Calculated properties

1. monoclinic PtAu2F6 (P2_1/c): DFT-HSE06 calculated minimum direct energy gap 1.81 eV, calculated band gap with SOC 1.52 eV, calculated SOC-corrected minimum direct gap 1.67 eV